DFT results

- Cu2ZnSiS3Se (Ama2): PBEsol hole mass (harmonic mean over directions) 0.413 m_e
- monoclinic MgBrAt (C2/m, No. 12): LDA (VWN) (remark: doubtful) hole mass (harmonic mean over directions) 0.628 m_e
- KIBr2 (R-3m): r2SCAN hole mass (harmonic mean over directions) 1.959 m_e
- monoclinic CdGeBr4 (C2/m, No. 12): GLLB-SC (remark: doubtful) hole mass (harmonic mean over directions) 1.375 m_e
- monoclinic MgCa5S6 (C2/m, No. 12): PBEsol hole mass (harmonic mean over directions) 0.479 m_e, shear modulus (Hill average) 42.09 GPa, Young's modulus (Hill average) 103.4 GPa, Poisson's ratio (Hill average) 0.229, longitudinal speed of sound in a polycrystal 6.683 km/s
- monoclinic In2Al2AsSb3 (C2, No. 5): r2SCAN hole mass (harmonic mean over directions) 0.132 m_e, shear modulus (Hill average) 29.20 GPa, Young's modulus (Hill average) 74.08 GPa, energy of mixing from In4AsSb3 and Al4AsSb3 in the I-42m structure 0.348 meV/atom, Poisson's ratio (Hill average) 0.268, Vickers hardness (empirical estimate) 4.410 GPa
- monoclinic BiSeI (P21/m, No. 11), sheet, 3 layers: LDA hole mass (harmonic mean over directions) 1.730 m_e
- delafossite InAgO2: HSE06 (remark: doubtful) hole mass (harmonic mean over directions) 1.265 m_e
- Au2SnS2Te (Cmc21): PBEsol hole mass (harmonic mean over directions) 0.748 m_e
- tetragonal PbSnCa8O10 (P4, No. 75): r2SCAN (remark: doubtful) hole mass (harmonic mean over directions) 0.838 m_e
- BaSn2Te3 (Pmc21): r2SCAN hole mass (harmonic mean over directions) 0.650 m_e
- hexagonal Zn3SeTe2 (P63mc, No. 186): LDA hole mass (harmonic mean over directions) 0.189 m_e
- AlGaSi2O6 (P31m): PBEsol+D3 hole mass (harmonic mean over directions) 0.693 m_e
- orthorhombic GaMg2PN4 (Pmn21, No. 31): HSE06 (remark: doubtful) hole mass (harmonic mean over directions) 1.506 m_e
- Al3GaSe6 (Cm): PBEsol hole mass (harmonic mean over directions) 0.464 m_e, energy of mixing from Ga2Se3 and Al2Se3 in the I41md structure 1.190 meV/atom
- monoclinic Sn2HfS4Se2 (C2/m, No. 12), sheet, 3 layers: rVV10 hole mass (harmonic mean over directions) 0.248 m_e